LAK on r²SCAN geometries run on non-crystalline In–Ga–Zn oxide with [In]:[Ga]:[Zn] = 2:1:3, In atom (bonded to 6 O; 3.69 Å from the defect) at interstitial H (charge -1; as H on metal; nearest metals Zn at 1.5 Å, Zn at 1.8 Å, Zn at 1.9 Å, Zn at 2.9 Å and Zn at 3.4 Å) (remark: such values missed their lab check, which had only other elements; a learned potential made the glass; usually not the lowest form at this charge; includes a lasting rearrangement of the glass) finished: quadrupole coupling constant C_Q of ¹¹⁵In = 246 MHz
r²SCAN with semicore states run on non-crystalline In–Ga–Zn oxide with [In]:[Ga]:[Zn] = 2:1:2, In atom (bonded to 4 O at 1.99 to 2.10 Å), defect-free, quenched sample 7 (remark: such values missed their lab check, which had only other elements; a learned potential made the glass) finished: quadrupole coupling constant C_Q of ¹¹⁵In = -321 MHz
LAK on r²SCAN geometries run on non-crystalline In-Zn oxide of metal composition In:Zn = 5:1, In atom (bonded to 6 O; 2.67 Å from the defect) at an O vacancy holding two H (charge +2; as one H on metal and a hydroxyl; the missing O was bonded to 3 In; nearest metals In at 2.0 Å, In at 2.3 Å, In at 2.7 Å, Zn at 2.8 Å and In at 3.5 Å) (remark: such values missed their lab check, which had only other elements; a learned potential made the glass) finished: quadrupole coupling constant C_Q of ¹¹⁵In = -273 MHz
LAK on r²SCAN geometries run on non-crystalline In–Ga–Zn oxide with [In]:[Ga]:[Zn] = 2:1:1, In atom (bonded to 5 O; 3.33 Å from the defect) at an O vacancy (charge +2; the missing O was bonded to 1 In and 2 Ga; nearest metals Ga at 1.7 Å, Ga at 2.2 Å, In at 2.3 Å, Zn at 3.1 Å and In at 3.3 Å) (remark: such values missed their lab check, which had only other elements; a learned potential made the glass; includes a lasting rearrangement of the glass) finished: quadrupole coupling constant C_Q of ¹¹⁵In = 107 MHz